First-principles data

Within DLPNO-CCSD(T)/CBS//B3LYP-D4 plus ωB97M-V/SMD solvation, the aqueous cleavage of the Si-N bond of Si(OH)3-NH2 (a cluster model of silicon nitride) by acid hydrolysis with H3O⁺ (4 further explicit waters, etchant at 1 mol/L, associative path) (remark: this method missed its lab check) is found to have a free energy of the pre-reaction complex with respect to the isolated reactants at 25 °C of -16.2 kJ mol⁻¹, a Gibbs free energy of the first transition state (Si-O bond formation) relative to the separated reactants at 25 °C of -3.6 kJ mol⁻¹, a ΔG for forming the first intermediate, an adduct, from the separate reactants at 25 °C of -23.6 kJ mol⁻¹, a second-intermediate free energy referenced to the free reactants (adduct, 25 °C) of -3.4 kJ mol⁻¹, a G_rel of the 3rd TS (Si-N bond-breaking step, T = 25 °C, zero at isolated reactants) of 9.9 kJ mol⁻¹ and a Gibbs free energy of the product complex relative to the separated reactants at 25 °C of -79.6 kJ mol⁻¹.
the reaction in which H2O2 in water oxidizes the germanium–silicon bond of the SiGe model cluster Ge(SiH3)(OH)2-SiH3 (no further explicit waters, etchant at 1 mol/L, one-step oxidation) was studied in PBE0-D3(BJ)/SMD//B3LYP-D4 (remark: this method missed its lab check), where its free energy of the pre-reaction complex with respect to the isolated reactants at 25 °C equals 17.4 kJ mol⁻¹, its Gibbs energy of the transition state relative to the separated reactants (Ge-O forms, Si-O forms, Ge-Si breaks, O-O breaks and H transfer, 25 °C) equals 133.0 kJ/mol and its Gibbs free energy of the product complex relative to the separated reactants at 25 °C equals -429.1 kJ mol⁻¹.
the aqueous Si(OH)3-CH2SiH3 + F⁻ reaction (Si-C cleavage, SiC or SiCO cluster model) (plus 4 explicit H2O, etchant conc. 1 M, proceeding associatively) was studied in PBE0-D3(BJ)/SMD//B3LYP-D4 (remark: this method missed its lab check), where its free energy of the pre-reaction complex with respect to the isolated reactants at 25 °C equals 9.9 kJ mol⁻¹, its Gibbs free energy of the first transition state (Si-F bond formation) relative to the separated reactants at 25 °C equals 55.0 kJ mol⁻¹, its relative Gibbs energy of the intermediate adduct (25 °C, separated reactants taken as zero) equals 39.3 kJ mol⁻¹, its Gibbs free energy change ΔG on going from the separated reactants to the second TS (Si–C scission and hydrogen transfer) at 25 °C equals 135.6 kJ mol⁻¹ and its Gibbs free energy of the product complex relative to the separated reactants at 25 °C equals -61.5 kJ mol⁻¹.
Within r2SCAN-D4/SMD//B3LYP-D4, Si–Si bond oxidation by H2O2 in water at a Si(OH)F-Si edge site of the H-capped Si10 cage cluster modeling Si(100) (3 additional explicit water molecules, 1 M etchant, stepwise oxidation) (remark: this method missed its lab check) is found to have a free energy of the pre-reaction complex with respect to the isolated reactants at 25 °C of 16.3 kJ mol⁻¹, a relative Gibbs energy of the intermediate adduct (25 °C, separated reactants taken as zero) of 35.6 kJ mol⁻¹, a ΔG(TS2) vs. separated reactants (Si–O formation, Si–Si and O–O scission, H transfer, 25 °C) of 30.4 kJ mol⁻¹ and a Gibbs free energy of the product complex relative to the separated reactants at 25 °C of -501.6 kJ mol⁻¹.
attack by H3PO4(aq) on the SiON model cluster Si(OSiH3)2(OH)-NHSiH3 with rupture of the Si–N bond (plus 3 explicit H2O, etchant conc. 1 M, proceeding associatively) was studied in LC-ωPBE-D3(BJ)/SMD//B3LYP-D4 (remark: this method missed its lab check), where its free energy of the pre-reaction complex with respect to the isolated reactants at 25 °C equals 25.4 kJ mol⁻¹, its Gibbs free energy of the first transition state (Si-O bond formation) relative to the separated reactants at 25 °C equals 37.6 kJ mol⁻¹, its relative Gibbs energy of the intermediate adduct (25 °C, separated reactants taken as zero) equals 7.1 kJ mol⁻¹, its ΔG_TS2 relative to the free reactants (Si-N breaking, T = 25 °C) equals 16.1 kJ mol⁻¹ and its Gibbs free energy of the product complex relative to the separated reactants at 25 °C equals -33.2 kJ mol⁻¹.
Within LC-ωPBE-D3(BJ)/SMD//B3LYP-D4, aqueous-phase scission of the germanium–oxygen bond in Ge(OGeH3)(OH)2-OGeH3 (a molecular model for GeO2) by H2O2 (whose oxygen–oxygen bond stays intact) (plus 3 explicit H2O, etchant conc. 1 M, proceeding associatively) (remark: this method missed its lab check) is found to have a free energy of the pre-reaction complex with respect to the isolated reactants at 25 °C of 17.7 kJ mol⁻¹, a ΔG(separated reactants → TS1) for Ge-O formation with 3 H transfers at 25 °C of 78.9 kJ mol⁻¹, a ΔG for forming the first intermediate, an adduct, from the separate reactants at 25 °C of 45.1 kJ mol⁻¹, a second-intermediate free energy referenced to the free reactants (adduct, 25 °C) of 44.0 kJ mol⁻¹, a ΔG_TS2 relative to the free reactants (Ge-O breaking, T = 25 °C) of 55.0 kJ mol⁻¹ and a Gibbs free energy of the product complex relative to the separated reactants at 25 °C of 46.7 kJ mol⁻¹.
Within ωB97M-V/C-PCM//B3LYP-D4, the aqueous cleavage of the Si-H bond of Si(SiH3)(CH3)(OH)-H (a cluster model of silicon with carbon) by HF (plus 3 explicit H2O, etchant conc. 1 M, proceeding associatively) (remark: this method missed its lab check) is found to have a free energy of the pre-reaction complex with respect to the isolated reactants at 25 °C of 23.5 kJ mol⁻¹, a relative Gibbs energy of the intermediate adduct (25 °C, separated reactants taken as zero) of 77.3 kJ mol⁻¹, a ΔG‡ of TS2 (Si–H scission with H transfer, 25 °C) measured from the separated reactants of 76.8 kJ mol⁻¹ and a Gibbs free energy of the product complex relative to the separated reactants at 25 °C of -83.2 kJ mol⁻¹.
Within ωB97M-V/C-PCM//B3LYP-D4, Si-O bond breaking by acid hydrolysis (H3O⁺, aqueous) in the SiF3-OSi(OH)F2 cluster model of SiO2 (plus 3 explicit H2O, etchant conc. 1 M, proceeding associatively) (remark: this method missed its lab check; probably too high, as the hydronium must stay beside the bond) is found to have a free energy of the pre-reaction complex with respect to the isolated reactants at 25 °C of 43.0 kJ mol⁻¹, a Gibbs free energy of the first transition state (Si-O bond formation) relative to the separated reactants at 25 °C of 70.9 kJ mol⁻¹, a relative Gibbs energy of the intermediate adduct (25 °C, separated reactants taken as zero) of 57.3 kJ mol⁻¹, a Gibbs free energy of TS2 (Si–O bond cleavage with 2 H transfers) relative to the separated reactants at 25 °C of 99.6 kJ mol⁻¹ and a Gibbs free energy of the product complex relative to the separated reactants at 25 °C of 69.0 kJ mol⁻¹.
the aqueous wet-etch step in which HF breaks the Ge-H bond of GeH(GeH3)2-H (a cluster model for germanium) (reactants plus 3 explicit H2O, etchant conc. 1 M, direct non-adduct route) was studied in r2SCAN-D4/SMD//B3LYP-D4 (remark: this method missed its lab check), where its free energy of the pre-reaction complex with respect to the isolated reactants at 25 °C equals 28.5 kJ mol⁻¹, its G(TS) − ΣG(isolated reactants) at 25 °C for Ge–F formation and Ge–H scission with transfer of 4 H equals 128.6 kJ mol⁻¹ and its Gibbs free energy of the product complex relative to the separated reactants at 25 °C equals 22.0 kJ mol⁻¹.
Within ωB97M-V/SMD//B3LYP-D4, hydrolytic cleavage of the silicon–oxygen bond of the SiO2 model compound Si(OH)2F-OSiH3 facilitated by aqueous H3PO4 (plus 3 explicit H2O, etchant conc. 1 M, proceeding associatively) (remark: this method missed its lab check) is found to have a free energy of the pre-reaction complex with respect to the isolated reactants at 25 °C of 30.3 kJ mol⁻¹, a Gibbs free energy of the first transition state (Si-O bond formation) relative to the separated reactants at 25 °C of 49.9 kJ mol⁻¹, a ΔG for forming the first intermediate, an adduct, from the separate reactants at 25 °C of 47.8 kJ mol⁻¹, a G_rel of the 2nd TS (H transfer, 25 °C, reference: reactants at infinite separation) of 51.7 kJ mol⁻¹, a second-intermediate free energy referenced to the free reactants (adduct, 25 °C) of 50.2 kJ mol⁻¹ and a G(TS3, H transfer) − G(isolated reactants) at 25 °C of 55.8 kJ mol⁻¹.
Within ωB97M-V/C-PCM//B3LYP-D4, H3PO4-mediated Sc–O bond scission in the Sc2O3 model cluster Sc(OH)2(H2O)-OSc(OH)2(H2O) in water (with 3 extra explicit water molecules and 1 M etchant, route where the new group first attaches to the metal) (remark: this method missed its lab check; includes the metal's uptake of water; the metal may hold too few waters; forms with a further bridge, which can be much lower, were left out) is found to have a free energy of the pre-reaction complex with respect to the isolated reactants at 25 °C of -97.3 kJ mol⁻¹, a Gibbs free energy of the first transition state (Sc-O bond formation) relative to the separated reactants at 25 °C of -103.8 kJ mol⁻¹, a Gibbs energy with respect to the infinitely separated reactants of the intermediate with the bond intact and a new group other than water coordinated to the metal at 25 °C of -170.7 kJ mol⁻¹, a ΔG_TS2 relative to the free reactants (Sc-O breaking, T = 25 °C) of -102.5 kJ mol⁻¹ and a Gibbs free energy of the product complex relative to the separated reactants at 25 °C of -109.9 kJ mol⁻¹.
Within ωB97M-V/C-PCM//B3LYP-D4, the Ti(OH)3-OTi(OH)3 + HF2⁻ + NH4⁺ reaction (aqueous, Ti-O cleavage, TiO2 cluster model) (1 M pre-complexed etchant, +3 explicit H2O, new metal-ligand bond forms first) (remark: this method missed its lab check; includes the metal's uptake of water; the metal may hold too few waters; forms with a further bridge, which can be much lower, were left out) is found to have a free energy of the pre-reaction complex with respect to the isolated reactants at 25 °C of 29.8 kJ mol⁻¹, a Gibbs free energy of the first transition state (Ti-F bond formation) relative to the separated reactants at 25 °C of 34.1 kJ mol⁻¹, a Gibbs energy change at 25 °C from the separated reactants to the first intermediate (bond uncleaved, metal bearing a new group other than water) of -21.0 kJ mol⁻¹, a Gibbs free energy of TS2 (Ti–F bond formation) relative to the separated reactants at 25 °C of -14.0 kJ mol⁻¹, a ΔG(IM2) relative to isolated reactants (bond unbroken, new metal-bound group other than H₂O, T = 25 °C) of -54.6 kJ mol⁻¹ and a G_rel of the 3rd TS (Ti-O bond-breaking step, T = 25 °C, zero at isolated reactants) of -10.8 kJ mol⁻¹.
Within PBE0-D3(BJ)/SMD//B3LYP-D4, Si–H oxidation in Si(SiH3)(OH)2–H (Si cluster model) by H2O2(aq) (3 additional explicit water molecules, 1 M etchant, stepwise oxidation) (remark: this method missed its lab check) is found to have a free energy of the pre-reaction complex with respect to the isolated reactants at 25 °C of 15.3 kJ mol⁻¹, a relative Gibbs energy of the intermediate adduct (25 °C, separated reactants taken as zero) of 70.1 kJ mol⁻¹, a second transition-state free energy at 25 °C for oxygen–hydrogen bond formation with hydrogen transfer and cleavage of the Si–H and O–O bonds, referenced to infinitely separated reactants of 99.7 kJ mol⁻¹ and a Gibbs free energy of the product complex relative to the separated reactants at 25 °C of -434.7 kJ mol⁻¹.
aqueous Ti-O scission with F⁻ as the etching species (Ti(OH)2F-OTi(OH)3 cluster for TiO2) (with 3 extra explicit water molecules and 1 M etchant, route where the new group first attaches to the metal) was studied in PBE0-D3(BJ)/SMD//B3LYP-D4 (remark: this method missed its lab check; includes the metal's uptake of water; the metal may hold too few waters; forms with a further bridge, which can be much lower, were left out), where its free energy of the pre-reaction complex with respect to the isolated reactants at 25 °C equals -11.6 kJ mol⁻¹, its Gibbs free energy of the first transition state (Ti-F bond formation) relative to the separated reactants at 25 °C equals 12.4 kJ mol⁻¹, its Gibbs energy change at 25 °C from the separated reactants to the first intermediate (bond uncleaved, metal bearing a new group other than water) equals -30.4 kJ mol⁻¹, its G_rel of the 2nd TS (H transfer, 25 °C, reference: reactants at infinite separation) equals 1.8 kJ mol⁻¹, its ΔG(IM2) relative to isolated reactants (bond unbroken, new metal-bound group other than H₂O, T = 25 °C) equals -6.5 kJ mol⁻¹ and its G_rel of the 3rd TS (Ti-O bond-breaking step, T = 25 °C, zero at isolated reactants) equals 11.5 kJ mol⁻¹.
hydrolytic cleavage of the germanium–oxygen bond of the GeO2 model compound Ge(OGeH3)(OH)2-OGeH3 by H2O in an aqueous medium (associative reaction in pure water with 3 more waters included explicitly) was studied in ωB97M-V/SMD//B3LYP-D4 (remark: this method missed its lab check), where its free energy of the pre-reaction complex with respect to the isolated reactants at 25 °C equals 13.5 kJ mol⁻¹, its ΔG for forming the first intermediate, an adduct, from the separate reactants at 25 °C equals 32.7 kJ mol⁻¹, its second-intermediate free energy referenced to the free reactants (adduct, 25 °C) equals 66.2 kJ mol⁻¹, its Gibbs energy ΔG at 25 °C of the third intermediate (an adduct) referenced to infinitely separated reactants equals 33.5 kJ mol⁻¹, its ΔG(isolated reactants → Ge–O cleavage TS4) at 25 °C equals 37.3 kJ mol⁻¹ and its Gibbs free energy of the product complex relative to the separated reactants at 25 °C equals 18.4 kJ mol⁻¹.
Within ωB97M-V/SMD//B3LYP-D4, the aqueous oxidation of the Si-H bond of Si-H at a corner of a ten-atom cage cut from silicon and capped with H, as on a (111) face (a cluster model of silicon) by peracetic acid (3 additional explicit water molecules, 1 M etchant, single-step oxidation) (remark: this method missed its lab check) is found to have a free energy of the pre-reaction complex with respect to the isolated reactants at 25 °C of 22.2 kJ mol⁻¹ and a Gibbs free energy of the product complex relative to the separated reactants at 25 °C of -379.1 kJ mol⁻¹.
Within ωB97M-V/SMD//B3LYP-D4, hydrolytic cleavage of the silicon–tin bond of the SiGeSn model compound Si(OH)3-SnH3 by H2O in an aqueous medium (associative reaction in pure water with 3 more waters included explicitly) (remark: this method missed its lab check) is found to have a free energy of the pre-reaction complex with respect to the isolated reactants at 25 °C of 10.4 kJ mol⁻¹, a Gibbs free energy of the first transition state (Si-O bond formation) relative to the separated reactants at 25 °C of 54.1 kJ mol⁻¹, a ΔG for forming the first intermediate, an adduct, from the separate reactants at 25 °C of 48.8 kJ mol⁻¹, a ΔG_TS2 relative to the free reactants (Si-Sn breaking, T = 25 °C) of 59.0 kJ mol⁻¹, a G_rel of intermediate 2 after bond scission and attachment of a new group to the center (25 °C, reference: separated reactants) of 32.6 kJ mol⁻¹ and a Gibbs free energy of TS3 (Si-O bond formation) relative to the separated reactants at 25 °C of 49.5 kJ mol⁻¹.
HF-mediated Al–Sb bond scission in the AlSb model cluster Al(OH)2(H2O)-SbH2 in water (with 3 extra explicit water molecules and 1 M etchant, route where the new group first attaches to the metal) was studied in PBE0-D3(BJ)/SMD//B3LYP-D4 (remark: this method missed its lab check; includes the metal's uptake of water; the metal may hold too few waters), where its free energy of the pre-reaction complex with respect to the isolated reactants at 25 °C equals -20.8 kJ mol⁻¹, its G_rel of the Al–F bond-forming, H-transfer transition state TS1 (25 °C, zero at separated reactants) equals 21.1 kJ mol⁻¹, its Gibbs energy change at 25 °C from the separated reactants to the first intermediate (bond uncleaved, metal bearing a new group other than water) equals -49.4 kJ mol⁻¹, its ΔG_TS2 relative to the free reactants (Al-Sb breaking, T = 25 °C) equals -17.7 kJ mol⁻¹, its Gibbs energy of the second intermediate relative to the separated reactants (with the bond broken and a new group other than water on the metal, 25 °C) equals -34.9 kJ/mol and its G(TS3, H transfer) − G(isolated reactants) at 25 °C equals -30.2 kJ mol⁻¹.
Within ωB97M-V/SMD//B3LYP-D4, the reaction Ge(OH)3-OH + HF + H3O⁺ (Ge–O cleavage, aq) (microsolvated by 3 additional H2O, c(preassociated etchant) = 1 mol/L, associative path) (remark: this method missed its lab check) is found to have a free energy of the pre-reaction complex with respect to the isolated reactants at 25 °C of 25.9 kJ mol⁻¹, a G_rel of the Ge–F bond-forming, H-transfer transition state TS1 (25 °C, zero at separated reactants) of 36.4 kJ mol⁻¹, a ΔG for forming the first intermediate, an adduct, from the separate reactants at 25 °C of 28.6 kJ mol⁻¹, a second-intermediate free energy referenced to the free reactants (adduct, 25 °C) of 6.9 kJ mol⁻¹, a Gibbs energy ΔG at 25 °C of the third intermediate (an adduct) referenced to infinitely separated reactants of -2.4 kJ mol⁻¹ and a G_rel of the 3rd TS (Ge-O bond-breaking step, T = 25 °C, zero at isolated reactants) of 14.1 kJ mol⁻¹.
Within ωB97M-V/SMD//B3LYP-D4, P–O bond cleavage in PO(OH)2-OSi(OH)3 (a cluster model of phosphosilicate glass) by H3PO4 in aqueous solution (reactants plus 3 explicit H2O, etchant conc. 1 M, direct non-adduct route) (remark: this method missed its lab check) is found to have a free energy of the pre-reaction complex with respect to the isolated reactants at 25 °C of -8.0 kJ mol⁻¹, a Gibbs energy of the transition state relative to the separated reactants (P-O forms, P-O breaks and H transfer, 25 °C) of 145.0 kJ/mol and a Gibbs free energy of the product complex relative to the separated reactants at 25 °C of 12.7 kJ mol⁻¹.
Within ωB97M-V/SMD//B3LYP-D4, Si–O bond cleavage by aqueous F⁻ in Si(OH)3-OGe(OH)3 (a cluster model of SiGe oxide) (plus 3 explicit H2O, etchant conc. 1 M, proceeding associatively) (remark: this method missed its lab check) is found to have a free energy of the pre-reaction complex with respect to the isolated reactants at 25 °C of 2.9 kJ mol⁻¹, a Gibbs free energy of the first transition state (Si-F bond formation) relative to the separated reactants at 25 °C of 32.0 kJ mol⁻¹, a relative Gibbs energy of the intermediate adduct (25 °C, separated reactants taken as zero) of 9.9 kJ mol⁻¹, a ΔG_TS2 relative to the free reactants (Si-O breaking, T = 25 °C) of 50.6 kJ mol⁻¹ and a Gibbs free energy of the product complex relative to the separated reactants at 25 °C of 22.6 kJ mol⁻¹.
HF-mediated Ga–P bond scission in the GaP model cluster Ga(OH)2(H2O)-PH2 in water (1 further explicit water, etchant at 1 mol/L, a path on which the metal first binds the new group) was studied in LC-ωPBE-D3(BJ)/SMD//B3LYP-D4 (remark: this method missed its lab check; includes the metal's uptake of water; the metal may hold too few waters), where its free energy of the pre-reaction complex with respect to the isolated reactants at 25 °C equals -8.3 kJ mol⁻¹, its ΔG(separated reactants → TS1) for Ga-F formation with 2 H transfers at 25 °C equals 28.8 kJ mol⁻¹, its Gibbs energy change at 25 °C from the separated reactants to the first intermediate (bond uncleaved, metal bearing a new group other than water) equals -24.6 kJ mol⁻¹, its G(TS2, 3 H transfers) − G(separated reactants) at 25 °C equals 30.4 kJ mol⁻¹, its ΔG(IM2) relative to isolated reactants (bond unbroken, new metal-bound group other than H₂O, T = 25 °C) equals -11.7 kJ mol⁻¹ and its Gibbs free energy of the product complex relative to the separated reactants at 25 °C equals -19.9 kJ mol⁻¹.
Within DLPNO-CCSD(T)/CBS//B3LYP-D4 plus ωB97M-V/SMD solvation, hydrolytic cleavage of the silicon–carbon bond of the low-k organosilicate model compound SiF3-CH3 by H3O⁺ in aqueous acid (no further explicit waters, etchant at 1 mol/L, direct path with no adduct) (remark: this method missed its lab check; with so few waters the separated reactants lie too high, so the etchant seems too reactive) is found to have a free energy of the pre-reaction complex with respect to the isolated reactants at 25 °C of 27.3 kJ mol⁻¹, a Gibbs energy of the transition state relative to the separated reactants (Si-O forms, Si-C breaks and H transfer, 25 °C) of 199.8 kJ/mol and a Gibbs free energy of the product complex relative to the separated reactants at 25 °C of 41.2 kJ mol⁻¹.
the aqueous cleavage of the B-O bond of [B(OH)F2-OSiH3]⁻ (a cluster model of borosilicate glass) by F⁻ (reactants plus 3 explicit H2O, etchant conc. 1 M, dissociative mechanism) was studied in PBE0-D3(BJ)/SMD//B3LYP-D4 (remark: this method missed its lab check; continuum solvation is poor at so high a charge), where its free energy of the pre-reaction complex with respect to the isolated reactants at 25 °C equals 39.6 kJ mol⁻¹, its Gibbs free energy of the intermediate (bond cleaved, nothing in its place) relative to the separated reactants at 25 °C equals 121.2 kJ mol⁻¹ and its Gibbs free energy of the product complex relative to the separated reactants at 25 °C equals 39.8 kJ mol⁻¹.